First-principles data

Calculations on an O atom (bonded to 1 In and 2 Ga at 1.81 to 2.20 Å) in amorphous InGaZnO4 of low density (5.24 g/cm³) (defect-free, quenched sample 4) with r²SCAN with semicore states (remark: such values missed their lab check; a learned potential made the glass) yield a quadrupole coupling C_Q of ¹⁷O of 5.29 MHz. With rev-vdW-DF2, we obtain for gaseous Al3(NMe2)3H6 in the saturated vapor over solid Al3(NMe2)3H6 (molecular crystal, space group P21/c, 4 formula units per primitive cell) (remark: this method missed its lab check on differences between like compounds; melting and decomposition are ignored; this method overstates metal-organics' vapor pressures, on average over tenfold; this functional's sublimation energies depend on the pseudopotentials) a mole fraction (at the temperature where the vapor pressure is 1 Torr) of 1. Calculations on the etch step Cl2(g) → Cl (on 1 O) + Cl (on 1 Ti) (Cl2 breaking its Cl-Cl bond) on bare rutile TiO2(110) (1.15 nm² cell) with HSE06-D3(BJ)//r²SCAN+rVV10 (remark: not checked against measurements; sensitive to the slab's thickness) yield an activation barrier (from the adsorbed state) of 0.85 eV, a transition-state energy (relative to the separated reactants) of 0.25 eV, a reverse barrier of 1.02 eV and an overall barrier (largest rise from any state to a later one) of 0.85 eV. Calculations on the gas-phase dissociative ionization e⁻ + SiH2(OEt)2 → SiH2(OEt) + OEt⁺ (rearranged) + 2 e⁻ with CCSD(T)//ωB97X-D3(BJ) (remark: not checked against measurements) yield a thermochemical threshold energy at 0 K of 11.42 eV. Calculations on the reaction Ta(N(CH3)2)2* + H* → Ta(N(CH3)2)* + HN(CH3)2* on Al-terminated Al3Ta(110) with harmonic transition-state theory on r²SCAN+rVV10//rev-vdW-DF2 (remark: the same calculation in rev-vdW-DF2 missed its lab check on barriers; the saddle is only one stage's, and another may be higher; DFT didn't follow the whole path) yield a log10 of the forward rate constant in s⁻¹ (200 °C, per site at unit coverages) of -0.7, a log10 of the forward rate constant in s⁻¹ (300 °C, per site at unit coverages) of 1.9, a log10 of the forward rate constant in s⁻¹ (400 °C, per site at unit coverages) of 3.8 and a log10 of the backward rate constant in s⁻¹ (300 °C, per site at unit coverages) of 4.7. Calculations on the reaction Mg* + 2 CF3COOH(g) → Mg vacancy holding 2 H + Mg(CF3COO)2(g) at a top Mg atom (originally bonded to 5 O) on bare MgO(100) surface (1.41 nm² surface cell) with r²SCAN+rVV10 (remark: this method missed its lab check on which materials etch) yield an overall reaction energy per atom removed of 0.54 eV. Calculations on N on O's site next to N on O's site in HfSiO4 in I41/amd (charge 0) with r²SCAN (remark: such values missed their lab check) yield an initial-state Si 2p binding-energy shift from the perfect crystal (one atom 2.1 Å from the defect's centre) of -0.26 eV, an initial-state Si 2p binding-energy shift from the perfect crystal (one atom 2.2 Å from the defect's centre) of -0.33 eV, an initial-state O 1s binding-energy shift from the perfect crystal (one atom 2.5 Å from the defect's centre, the lower in value of 2 sorts there) of -0.37 eV, an initial-state O 1s binding-energy shift from the perfect crystal (one atom 2.5 Å from the defect's centre, the higher in value of 2 sorts there) of -0.23 eV, an initial-state O 1s binding-energy shift from the perfect crystal (one atom 2.8 Å from the defect's centre, the lower in value of 2 sorts there) of -0.20 eV and an initial-state O 1s binding-energy shift from the perfect crystal (one atom 2.8 Å from the defect's centre, the higher in value of 2 sorts there) of -0.09 eV. With HSE06, we obtain for the Ta_{Si} defect in 4H-carborundum in P6₃mc (lowest formation energy configuration for each q) (remark: not checked against measurements) a relaxation volume (charge 0) of 8.4 Å³, a slope of the formation energy with tensile biaxial strain in the (001) plane (charge 0) of -284 meV/%, a slope of the formation energy with tensile strain under uniaxial stress along [100] (charge 0, minimum over orientations) of -125 meV/% and a slope of the formation energy with tensile strain under uniaxial stress along [100] (charge 0, maximum over orientations) of -88 meV/%.